Computed values

We ran DD-PBE0 on HSE06 geometries on S on N's site next to Zr on Al's site in wurtzite AlN [P63mc] (charge 0, spin 1, about C3v symmetry, nucleus: Zr with 4 N at 2.12 to 2.46 Å and 1 S at 2.43 Å, part of the defect and with the most spin) (remark: not checked against measurements) and found that its quadrupole interaction constant eQV_zz/h for zirconium-91 is -8.05 MHz. We ran r²SCAN+rVV10 on La-doped polar orthorhombic ZrO₂ (Pca2₁) with La on 6.25% of cation sites and charge-compensating vacancies on 1.56% of O sites ((111) layer under equibiaxial strain of -3%, one Zr₃₀La₂O₆₃ special quasi-random cell, domain-wall-free switching with interchange of spacer and polar sublayers) (remark: not checked against measurements) and found that its ferroelectric switching barrier is 40.9 meV per formula unit, its energy of the polarization-reversed state with respect to the starting state, for a fixed dopant arrangement is 36.2 meV per formula unit, its P_s along c (ΔP/2) is 50.8 μC/cm2 and its out-of-plane spontaneous polarization is 30.7 μC/cm2. When a C atom (in C4H9O; bonded to 2 H and 2 C; one of 2 alike) of reacted butanal (turned into C4H9O (with H from the slab, on Si)) on 2×1-reconstructed Si(100) slab with both atoms of every dimer singly H-terminated (areal coverage of 0.85 per square nanometer) is calculated with r²SCAN ΔSCF on r²SCAN+rVV10 geometries (remark: not checked against measurements; other products may be lower), the core-level C 1s binding-energy shift (relative to C bonded to 2 H and 2 C in gaseous butanal, a mean over 2 such atoms) is -1.79 eV, the initial-state part of the C 1s shift (relative to C bonded to 2 H and 2 C in gaseous butanal, a mean over 2 such atoms) is -0.28 eV and the final-state (screening) part of the C 1s shift (relative to C bonded to 2 H and 2 C in gaseous butanal, a mean over 2 such atoms) is -1.51 eV. We ran binary-encounter-Bethe (BEB) theory on G0W0 levels//ωB97X-D3(BJ) on gaseous GeH3(SH) (name: (sulfanyl)germane) (remark: not checked against measurements) and found that its electron-impact ionisation rate coefficient for Maxwellian electrons at kT = 2 eV is 2.9e-16 m³/s, its electron-impact ionisation rate coefficient for Maxwellian electrons at kT = 3 eV is 2.4e-15 m³/s, its electron-impact ionisation rate coefficient for Maxwellian electrons at kT = 5 eV is 1.5e-14 m³/s and its electron-impact ionisation rate coefficient for Maxwellian electrons at kT = 10 eV is 7.3e-14 m³/s. We ran optB88-vdW//rev-vdW-DF2 on adsorbed I on I-precovered (6.3 nm⁻²) Si-terminated PtSi(011) (cell axes ordered b < a < c) (1.58 nm² of surface per periodic cell) (remark: the same calculation in rev-vdW-DF2 missed its lab check on clean surfaces; the surface itself rearranges) and found that its E_ad (negative = bound) is -1.40 eV and its weakening of adsorption relative to the clean surface (positive if weaker) is 1.33 eV. We ran HSE06 ΔSCF on r²SCAN+rVV10 geometries on a surface Hf atom (bonded to 6 O, and to Br of the adsorbate; 1.3 Å below the adsorbate-free surface's top heavy atom; one of 2 alike) beside reacted Br2 (split into Br (on Hf) and Br (on O)) on bare m-HfO₂(-111) surface (areal coverage of 0.76 per square nanometer) (remark: its lab check passed, but had no case like this; its calibration, in a metal, may not carry over; other products may be lower; less sure for a transition metal in a compound) and found that its Hf 4f7/2 BE (vs. E_vac of the adsorbate-free surface, one-point calibration to experiment) is 21.65 eV. When a complex of a substitutional nitrogen dopant and a substitutional germanium dopant in cubic diamond (carbon) (ground-state configuration in each charge state) is calculated with DD-r²SCAN, the lowest principal value of the elastic dipole tensor for q = +1, E_F = E_VBM (positive = expansive) is 28.3 eV, the median eigenvalue of P_ij for q = +1 and E_F = E_v (positive = lattice expansion) is 31.6 eV and the largest elastic dipole eigenvalue at charge +1, Fermi energy at the valence-band maximum (positive if the lattice expands) is 31.6 eV. When polar Pca2₁ Hf₀.₅Zr₀.₅O₂ with cation-site fractions of 6.25% Al and 6.25% Ta (epitaxial constraint: polar phase (001), biaxial strain +2%, orientation of lowest energy for this phase, 1 SQS, Hf₁₄Zr₁₄Al₂Ta₂O₆₄) is calculated with r2SCAN (remark: not checked against measurements), the E_rel (reference: monoclinic film) is 64.8 meV per formula unit. When interstitial carbon diffusion in rhodium monosilicide [Pnma, orthorhombic] is calculated with r2SCAN (remark: not checked against measurements), the E_m (3D diffusion, without ZPE) is 1.26 eV and the migration energy for three-dimensional diffusion including zero-point energy is 1.24 eV. We ran optB88-vdW//rev-vdW-DF2 on the reaction (CH3)2NNH2* → CH3N(CH2)NH2* + H* on Ru(0001) precovered with 1.3 dmbd per nm² (1.59 nm² cell, dmbd: 2,3-dimethylbutadiene) (remark: the same calculation in rev-vdW-DF2 missed its lab check on clean surfaces' barriers; any barrier to entering the layer is left out) and found that its apparent activation energy relative to the gas-phase reactant is -0.78 eV. We ran r²SCAN ΔSCF on r²SCAN+rVV10 geometries on a Si atom (bonded to 3 H and N; one of 3 alike) of intact adsorbed trisilylamine on clean anatase TiO₂(101) (areal coverage of 0.86 per square nanometer) (remark: its lab check passed, but had no case like this; at best metastable, as a reacted form is lower) and found that its Si 2p3/2 BE (vs. E_vac of the adsorbate-free surface, one-point calibration to experiment) is 106.84 eV. We ran r²SCAN on r²SCAN+rVV10 geometries on an O atom (in Cl2HO3Si; bonded to H and O; accepting an H bond from O, donating an H bond to O) of the adsorbed product of the step O-SiHCl2* + O3 → O-SiCl2(OOOH)* (earlier: SiHCl3 binds at O-H and loses Cl as HCl) on α-cristobalite SiO₂(101) slab with single (Q3) silanols at a coverage of 4.9 nm⁻² (areal coverage of 0.61 per square nanometer) (remark: the product may have lower forms) and found that its Bader atomic charge q(O) in the electronic ground state is -0.60 e. When the reaction I* + H* → HI(g) (recombinative desorption) at the two atoms of one dimer (Ge-I and Sn-H) on otherwise H-terminated Ge(001)-(2×1) (cell cross-section 2.56 nm² parallel to the surface) is calculated with transition-state theory on rev-vdW-DF2//r²SCAN+rVV10 (remark: r2SCAN+rVV10 missed its lab check on barriers; the products lie above the transition state), the log10 of k in 1/s for the activated step at a temperature of 300 °C is 2.4, the log10 of k in 1/s for the activated step at a temperature of 400 °C is 4.1 and the log10 of k in 1/s for the activated step at a temperature of 500 °C is 5.3. When aqueous-phase scission by H₂F₃⁻ of the Si–O linkage in the Si(OH)₃–OB(OH)₃⁻ cluster representing borosilicate glass (with 3 extra explicit water molecules and 1 M etchant, via an associative route) is calculated with ωB97M-V/C-PCM//B3LYP-D4 (remark: this method missed its lab check; continuum solvation is poor at so high a charge), the Gibbs energy of activation at 25 °C taken as the largest increase from the reactants or any preceding minimum is 45.7 kJ mol⁻¹ and the base-10 logarithm of the per-bond Eyring rate in s⁻¹ at 25 °C and an etchant concentration of 1 mol L⁻¹ is 4.8. We ran r2SCAN on a potassium substitutional on silicon in zircon-type ZrSiO₄ and found that its K–O nearest-neighbour bond length for charge +2 is 2.32 Å, its K off-site displacement, q = +2 is 1.40 Å, its K–O nearest-neighbour bond length for charge +1 is 2.28 Å, its K off-site displacement, q = +1 is 1.27 Å, its K–O nearest-neighbour bond length for charge 0 is 2.30 Å and its K off-site displacement, q = 0 is 1.13 Å. When the reaction TaI5* → TaI4* + I* on Si-terminated TaSi2(10-12) precovered with 7.9 Cl per nm² (1.53 nm² cell) is calculated with r²SCAN+rVV10//rev-vdW-DF2 (remark: the same calculation in rev-vdW-DF2 missed its lab check on clean surfaces' barriers; the surface itself rearranges; the layer rearranges into a lower form than its reference; an adsorbed state may be short-lived; counts from the reactant's rearranged layer; the top may be too high, as its layer is in a higher form than the reactant's; may include a further rebuilding of the surface; only an estimate, as no saddle converged), the activation barrier relative to the adsorbed reactant is 0.93 eV.